- methylated amorphous SiO2 (a model of SiOCH), with 2.8 Si-CH3 and 1.4 OH per nm², carrying the product of O-H* + Ru(tmm)(CO)3 → O-Ru(CO)3(tmm·H)*, reaction Ru(CO)3(tmm·H)* + H2 → RuH(CO)3* + tmm·H2, 10 Pa gas pressure, 1.45 nm² cell: transition-state theory on HSE06-D3(BJ)//r²SCAN+rVV10 (remark: not checked against measurements; one patch of a glass that a learned potential made; the precursor's own reaction is doubtful; the slab may have a lower form) log10 of the net rate per site in s⁻¹ at 150 °C, for this reaction in the absence of competing ones -10.1, log10 of the net rate per site in s⁻¹ at 250 °C, for this reaction in the absence of competing ones -7.7, log10 of the net rate per site in s⁻¹ at 350 °C, for this reaction in the absence of competing ones -6.0, log10 of the net rate per site in s⁻¹ at 450 °C, for this reaction in the absence of competing ones -4.8